Calculated properties

According to RPBE//r²SCAN+rVV10, the etch step (*O)3SiF + H2O(g) → (*O)2SiF(OH) + *OH (H2O breaking the Si-O back bond) on amorphous SiO₂ with a free OH density of 1.4 nm⁻² (cleavage of the 1.65 Å bond of the Si initially coordinated by F at 1.58 Å and O at 1.63, 1.63 and 1.65 Å, cell area 1.45 nm²) (remark: r2SCAN+rVV10 missed its lab check on barriers; a higher saddle may lie on the way; one patch of a glass that a learned potential made; one site of one small amorphous model; the barrier may be largely the molecule's release from another site; the surface is metastable, as it has a lower form) has an activation energy from the adsorbed state of 1.57 eV, a transition-state energy relative to the separated reactants of 1.28 eV and a reverse barrier of 2.48 eV.